Simulation summary

Task: estimate the MACE-MPA-0 (machine-learned potential) result for the (110) surface plane of YRhGe (space group #62) (film thickness 7.2 Å).
Answer: E_surf 1.4 J m-2

Task: estimate the DFT-LDA result for the (100) surface plane of TaNb8 (space group #139) (film thickness 4.9 Å) (remark: doubtful: it includes the strain energy of another functional's geometry).
Answer: E_surf 2.6 J m-2

Q: What does r2SCAN meta-GGA give for the (11-20) surface of Rh3Co4 (space group R3m) (6.5 Å film) (remark: doubtful)?
A: The E_surf is 2.3 J m-2.

Task: estimate the rigid-ion Morse (force field) result for the (110) surface plane of MgZn2O3 (space group #20) (film thickness 12.9 Å).
Answer: E_surf 2.0 J m-2